We ran HISS on interstitial O near the interface of SiO2 on the polar faces of Al0.25Ga0.75N (0.5 Å into the amorphous SiO2 from interface 2, the N face, (000-1), of Al0.25Ga0.75N against SiO2, bonded to 2 Si at charge 0, bonded to 1 Ga + 1 Si at charge -2) (remark: one site in one model; the defect moves or rebonds away from this site; not converged with the cell's size; an unsure charge correction; its depth differs with its charge; the same calculation in HSE06 missed its lab check) and found that its defect transition level (0/-2) above E$_{V}$ of Al$_{0.25}$Ga$_{0.75}$N is 3.03 eV.
When Al on Si's site near the interface of Si3N4 on the polar faces of Al0.25Ga0.75N (1.7 Å into the amorphous Si3N4 from interface 1, the metal face, (0001), of Al0.25Ga0.75N against Si3N4, at a site bonded to 4 N) is calculated with hybrid DFT (HSE06) (remark: one site in one model; this method missed its lab check), the defect transition level (0/-1) above E$_{V}$ of Al$_{0.25}$Ga$_{0.75}$N is 1.15 eV, the CTL (0/-1) depth below the Al$_{0.25}$Ga$_{0.75}$N CBM is 2.57 eV, the 0/-1 CTL referenced to the VBM of amorphous Si$_{3}$N$_{4}$ is 0.48 eV and the depth of the (0/-1) defect level below the conduction band edge of amorphous Si$_{3}$N$_{4}$ is 3.96 eV.
We ran TASK on an O interstitial defect near the Al$_{2}$O$_{3}$–Al$_{0.25}$Ga$_{0.75}$N(0001) interface (0.5 Å into the Al0.25Ga0.75N from interface 1, the Ga face, (0001), of Al0.25Ga0.75N against Al2O3, bonded to 1 Al + 3 Ga at charge +2, bonded to 1 Al + 2 Ga at charge -2) (remark: one site in one model; includes a wider rearrangement of the stack; the defect moves or rebonds away from this site; the same calculation in HSE06 missed its lab check) and found that its defect transition level (+2/+1) above E$_{V}$ of Al$_{0.25}$Ga$_{0.75}$N is 0.59 eV and its defect transition level (+1/0) above E$_{V}$ of Al$_{0.25}$Ga$_{0.75}$N is 0.65 eV.